Simulation summary

Ba$_{2}$IrO$_{4}$ (I4/mmm, #139), biaxial ε$_{∥}$ = +2%, (001) plane | MS-B86bl | volume 16.0 Å³ per atom
TlAgMnSnBr6 (R3) | optPBE-vdW | volume 31.9 Å³ per atom
SiBiS (C2/m, #12) | r²SCAN+rVV10 | volume 26.5 Å³ per atom
Sr$_{4}$SO$_{3}$ (P$\bar{4}$3m, #215) | PBEsol | volume 24.3 Å³ per atom
Sc$_{2}$TlInSe$_{4}$ (P2/m, #10) | LDA | volume 23.7 Å³ per atom
Ag$_{3}$Pd$_{3}$InSb (Imm2, #44) | PET-OMat-S (machine-learned potential) | volume 18.0 Å³ per atom
In$_{5}$GaP$_{5}$As (P3m1, #156) | PBEsol+D3 | volume 24.5 Å³ per atom
HgAsP (R3m) | OFR2 | volume 24.9 Å³ per atom